DFT results

With r²SCAN+rVV10, we obtain for a C atom (bonded to 3 H and N; C-N 1.47 Å; one of 2 alike) of intact adsorbed Zr(NMe2)4 on F–Si(100)(2×1) with one Si–F bond per dimer atom (adsorption density 0.85 nm⁻²) (remark: at best metastable, as a reacted form is lower) a bond length C-H of 1.09 Å and a height above the adsorbate-free surface's top heavy atom of 0.3 Å. Calculations on a C atom (in C6H14AlO2; bonded to H, O and 2 C; one of 2 alike) of the adsorbed product of the step O-H* + Al(OiPr)3 → O-Al(OiPr)2* + iPrOH on (0001)-oriented α-Al$_{2}$O$_{3}$ with its surface hydroxylated to 15.3 bridging OH per nm² (adsorption density 0.73 nm⁻²) with r²SCAN+rVV10 (remark: the product may have lower forms) yield a bond length C-H of 1.10 Å, a bond length C-O of 1.41 Å, a shortest bond length C-C of 1.52 Å, a longest bond length C-C of 1.53 Å and a height above the adsorbate-free surface's top heavy atom of 3.4 Å. With r²SCAN+rVV10, we obtain for a C atom (bonded to 3 H and N; one of 2 alike) of intact adsorbed HNMe2 on amorphous SiO2 with 4.1 F per nm² (coverage 0.69 per nm²) (remark: one small patch, and a learned potential made the glass; the surface is metastable, as it has a lower form) a bond length C-H of 1.09 Å, a bond length C-N of 1.48 Å and a height above the adsorbate-free surface's top heavy atom of 0.3 Å. Calculations on a C atom (bonded to 3 H and C; one of 6 alike) of intact adsorbed W(NtBu)2(NMe2)2 on bare Pnma-NiSi(010) (shortest cell edge along b) (adsorption density 0.44 nm⁻²) with r²SCAN+rVV10 (remark: the thin slab distorts; the surface is metastable, as it has a lower form; partly dissociated, with a bond stretched by over 18%) yield a bond length C-H of 1.09 Å, a bond length C-C of 1.54 Å and a height above the adsorbate-free surface's top heavy atom of 4.2 Å.